B2GP-PLYP-D3(BJ)//ωB97X-D3(BJ) gives gaseous La(NH2)(OEt)2 (name: amidodiethoxolanthanum) (remark: not checked against measurements) an IP_vert of 8.32 eV, an adiabatic ionization energy of 7.40 eV, a vertical electron affinity EA_v of 0.28 eV, an adiabatic electron affinity EA_ad of 0.39 eV and a VDE (anion) of 0.50 eV.
ωB97M-V//ωB97X-D3(BJ) gives gaseous Hf(CF3)Cl3 (name: trichloro(trifluoromethyl)hafnium) (remark: not checked against measurements; probably too low, as the hole spreads too widely) an IP_vert of 11.37 eV.